Calculated properties

NbTiO4 (space group I-4m2), (100) surface, 3.9 Å film by r²SCAN -> mean density of states in a window of roughly ±0.2 eV centred on EF 0.329 states/eV per atom
tetragonal MoIrCuAl6 (100) (space group No. 107), thickness t = 6.0 Å by r²SCAN -> mean density of states in a window of roughly ±0.2 eV centred on EF 0.537 states/eV per atom
RuNiAl2, film, in (110) orientation,, ca. 10 Å thick by LDA -> mean density of states in a window of roughly ±0.2 eV centred on EF 0.554 states/eV per atom
monoclinic Ni3Sn2Bi2 (001) (space group No. 12), thickness t = 5.2 Å by vdW-DF -> mean density of states in a window of roughly ±0.2 eV centred on EF 0.586 states/eV per atom
orthorhombic TiWGe2Si2 (space group No. 22) by rev-vdW-DF2 -> mean density of states in a window of roughly ±0.2 eV centred on EF 0.392 states/eV per atom
monoclinic NiCu6 (001) (space group No. 12), thickness t = 7.6 Å by r²SCAN -> mean density of states in a window of roughly ±0.2 eV centred on EF 0.430 states/eV per atom
trigonal ZrTa2C3 (10-10) (space group No. 164), thickness t = 11.0 Å by PBEsol -> mean density of states in a window of roughly ±0.2 eV centred on EF 0.283 states/eV per atom
molybdenum (Mo), (110) face, thickness t = 6.7 Å by PBEsol -> mean density of states in a window of roughly ±0.2 eV centred on EF 1.020 states/eV per atom
cubic titanium (Ti) (space group No. 225), (110) face, thickness t = 8.6 Å by r²SCAN -> mean density of states in a window of roughly ±0.2 eV centred on EF 1.208 states/eV per atom
ZrWC2 (space group P-6m2) by PBE -> mean density of states in a window of roughly ±0.2 eV centred on EF 0.171 states/eV per atom, average vF 5.071 10⁵ m/s
rhombohedral W4Re (0001) (space group No. 166), thickness t = 13.6 Å by PBE -> mean density of states in a window of roughly ±0.2 eV centred on EF 0.551 states/eV per atom
rhombohedral Bi (space group R-3m), (0001) surface, 15.5 Å film by PBE+D3(BJ) (remark: doubtful) -> mean density of states in a window of roughly ±0.2 eV centred on EF 0.136 states/eV per atom